Calculated properties

Compound  Case  Functional  Remark  Interlayer separation measured between the facing planes of atoms [Å]  Electrostatic potential of the top vacuum region relative to the bottom one [mV]  Rigid-layer shear mode frequency [cm⁻¹]  out-of-plane rigid-layer mode frequency [cm⁻¹]  ⟨φ⟩_top − ⟨φ⟩_bottom (layer averages of the electrostatic potential at the atoms) [mV]
a parallel bilayer of GaS in AbbA BccB stacking  under a vertical pressure of 8 GPa, sites lettered from the bottom, anions in capitals  optB86b-vdW  not checked against measurements  2.501  -44.8  37.4  66.9  -43.4